First-principles data

RPBE predicts that a single Co adatom on Co(0001) under 1.5% of biaxial tension has an adatom–Co bond length (shortest) at the most stable site of 2.28 Å, a vertical adatom height in the most favourable adsorption site, referenced to the clean surface's outermost atom of 1.72 Å, a Bader partial charge at the energetically preferred site of 0.04 e, a magnitude of the adatom's Hirshfeld magnetic moment (spin only) at the lowest-energy site of 2.17 μ_B and an energy in the hcp hollow less that in the fcc hollow of -0.101 eV.